Calculated properties

crystal, space group, functional, result, experimental value
FeSi-type OsSi, -, MS2, formation energy -0.23 eV/atom, formation enthalpy = -65.2 kJ/mol (298 K)
FeBaSi4O10, P4/ncc, "PBE0, Reuss's bound, as under hydrostatic pressure", bulk modulus 82 GPa, "bulk modulus = 62 GPa (gillespite I (tetragonal), single crystal, isothermal, static compression)"
Rb2In2Te6O16, P-1, r2SCAN+D3, formation energy -1.42 eV/atom, -
Zr5Ge3 (zirconium germanide), P63/mcm, BLYP, volume 20.8 Å³/atom, -